Within transition-state theory on RPBE//r2SCAN+rVV10, the etch step (*NH)2(*O)SiF + HF(g) → (*NH)(*O)SiF2···*NH2 (HF adding across the Si-N back bond; NH in place of two of the site's O neighbours) on SiO2(101) (α-cristobalite) with a surface hydroxyl density of 4.9 nm⁻² in the form of single silanols (lateral cell area of 1.63 nm²) (remark: r2SCAN+rVV10 missed its lab check on barriers; a lower path may exist) is found to have a base-10 logarithm of the forward rate per unoccupied site in s⁻¹, from the gas at 1 Torr, 25 °C of -8.2, a base-10 logarithm of the forward rate per unoccupied site in s⁻¹, from the gas at 1 Torr, 250 °C of -3.7, a base-10 logarithm of the forward rate per unoccupied site in s⁻¹, from the gas at 1 Torr, 600 °C of -1.3, a log10 of the surface reaction rate constant in s⁻¹ at 25 °C, from the adsorbed state of -0.9 and a log10 of the surface reaction rate constant in s⁻¹ at 250 °C, from the adsorbed state of 5.0.
Within r2SCAN+rVV10, rs-AlN with 4.17 cation% Li and 8.33 cation% Ti (zero stress, one Al42Ti4Li2N48 special quasirandom structure (SQS)) (remark: this method missed its lab check) is found to have a total energy relative to the wurtzite structure of 209.7 meV per formula unit.
Within RPBE//rev-vdW-DF2, hydrogen adatom on chlorine-precovered molybdenum (321) (9.0 × 10¹⁴ Cl atoms/cm²) (simulation cell of 1.11 nm² in the surface plane) (remark: the same calculation in rev-vdW-DF2 missed its lab check on clean surfaces) is found to have an E_form (ref. H2(g)) of -0.26 eV and a ΔΔE_ads vs. clean surface (positive = weaker binding) of 0.42 eV.
An O atom (neighbours Ga at 1.88 Å (which has 4 O), Ga at 1.92 Å (5 O), In at 2.11 Å (4 O); 3.41 Å from the defect) at an O vacancy (charge 0; the missing O was bonded to 2 In and 2 Zn; nearest metals In at 1.8 Å, In at 2.2 Å, Zn at 2.5 Å and Zn at 2.6 Å) in low-density a-InGaZnO4 (ρ = 5.24 g/cm³) was studied in r2SCAN with half a core hole (remark: such values missed their lab check; a learned potential made the glass), where its O K-edge NEXAFS onset shift referenced to the same atom without the defect equals -0.48 eV and its centre-of-gravity shift of the O K-edge absorption spectrum with respect to the same atom in the defect-free cell equals 0.53 eV.